surface reaction CH2CHCH_ads → CHCHCH_ads + H_ads on single-crystal Co(0001) by harmonic transition-state theory on optB88-vdW//rev-vdW-DF2 (remark: the same calculation in rev-vdW-DF2 missed its lab check on barriers) => log10(kf/s⁻¹) at 200 °C 9.6, log10(kf/s⁻¹) at 300 °C 10.3, log10(kf/s⁻¹) at 400 °C 10.7, log10 of the reverse reaction rate per site in s⁻¹ at unit coverages and 300 °C 8.7
the reaction NH2* + O* → NH* + OH* on Al-terminated Al3Ti(110) by harmonic transition-state theory on optB88-vdW//rev-vdW-DF2 (remark: the same calculation in rev-vdW-DF2 missed its lab check on barriers) => log10 of the site-normalized forward rate constant in s⁻¹ at unit coverages, 200 °C 4.9, log10 of the site-normalized forward rate constant in s⁻¹ at unit coverages, 300 °C 6.3, log10 of the site-normalized forward rate constant in s⁻¹ at unit coverages, 400 °C 7.3, log10 of the reverse reaction rate per site in s⁻¹ at unit coverages and 300 °C 10.9
reaction MoCp2Cl2* + AlH2* → MoCp2Cl* + AlH2Cl* on Mo(110) by harmonic transition-state theory on r2SCAN+rVV10//rev-vdW-DF2 (remark: the same calculation in rev-vdW-DF2 missed its lab check on barriers; the path may rise further; the barrier may be far too high, as the path may not begin at the reactant's lowest pose; only an estimate, as no saddle converged) => log10 of the site-normalized forward rate constant in s⁻¹ at unit coverages, 200 °C 3.9, log10 of the site-normalized forward rate constant in s⁻¹ at unit coverages, 300 °C 5.4, log10 of the site-normalized forward rate constant in s⁻¹ at unit coverages, 400 °C 6.4, log10 of the reverse reaction rate per site in s⁻¹ at unit coverages and 300 °C -22.7
dissociation of adsorbed PO into adsorbed O and P on Al-terminated θ-CuAl2(001) by harmonic transition-state theory on rev-vdW-DF2 (remark: this method missed its lab check on barriers; the surface itself rearranges) => log10(kf/s⁻¹) at 200 °C 8.4, log10(kf/s⁻¹) at 300 °C 9.2, log10(kf/s⁻¹) at 400 °C 9.8, log10 of the reverse reaction rate per site in s⁻¹ at unit coverages and 300 °C -5.8
the reaction Al(CH3)3* + RuF5* → Al(CH3)3F* + RuF4* on Al-terminated RuAl(100) by harmonic transition-state theory on optB88-vdW//rev-vdW-DF2 (remark: the same calculation in rev-vdW-DF2 missed its lab check on barriers; a lower minimum lies just before the saddle; DFT didn't follow the whole path) => log10 of the site-normalized forward rate constant in s⁻¹ at unit coverages, 200 °C 11.2, log10 of the site-normalized forward rate constant in s⁻¹ at unit coverages, 300 °C 11.7, log10 of the site-normalized forward rate constant in s⁻¹ at unit coverages, 400 °C 12.1
surface step SiClCH3(ads) → CH3(ads) + SiCl(ads) on CsCl-structured RuSi(110) with mixed Ru/Si termination by harmonic transition-state theory on r2SCAN+rVV10//rev-vdW-DF2 (remark: the same calculation in rev-vdW-DF2 missed its lab check on barriers) => log10(kf/s⁻¹) at 200 °C -0.2, log10(kf/s⁻¹) at 300 °C 2.0, log10(kf/s⁻¹) at 400 °C 3.6, log10 of the reverse reaction rate per site in s⁻¹ at unit coverages and 300 °C 8.1
the reaction Al(EtCp)(CH3)2* → Al(EtCp)(CH3)* + CH3* on Al/Ni-terminated NiAl(110) by harmonic transition-state theory on r2SCAN+rVV10//rev-vdW-DF2 (remark: the same calculation in rev-vdW-DF2 missed its lab check on barriers) => log10(kf/s⁻¹) at 200 °C 8.4, log10(kf/s⁻¹) at 300 °C 9.3, log10(kf/s⁻¹) at 400 °C 9.8, log10 of the reverse reaction rate per site in s⁻¹ at unit coverages and 300 °C 8.8, log10 of the reaction probability per gas-surface collision at 300 °C 0.0
surface reaction AlCl_ad → Al_ad + Cl_ad on the Al termination of Al3Ta(110) by harmonic transition-state theory on RPBE//rev-vdW-DF2 (remark: the saddle is mainly another motion than the bond's breaking) => log10(kf/s⁻¹) at 200 °C 11.5, log10(kf/s⁻¹) at 300 °C 11.7, log10(kf/s⁻¹) at 400 °C 11.9, log10 of the reverse reaction rate per site in s⁻¹ at unit coverages and 300 °C 9.3, log10 of the reaction probability per gas-surface collision at 300 °C 0.0